crystal, symmetry, case, method, remark, result
B1 AgCl, -, "under biaxial strain of +3% in the (110) plane, other dimensions fixed", PBE, -, mean distance to the closest neighbouring atom 2.845 angstrom; shortest Ag nearest-neighbour distance 2.845 angstrom; maximum first-shell bond length around silver 2.887 angstrom
F4 Na3 Rb1, Imma, "Imma-ordered, unlike-pair fraction 50%", PBE, doubtful, mean distance to the closest neighbouring atom 2.419 angstrom
Nb2 O9 Rb3 Ta1, Cm, fixed K3TaNb2O9 cell, PBEsol, -, mean distance to the closest neighbouring atom 2.097 angstrom; mean distance d_avg of the 12 nearest atoms from the Rb site 2.827 angstrom
SnCd3Se3Te, Pm, on the lattice of SnGe3Se3Te, rev-vdW-DF2, -, mean distance to the closest neighbouring atom 2.778 angstrom; mean distance d_avg of the 3 nearest atoms from the Cd site 2.864 angstrom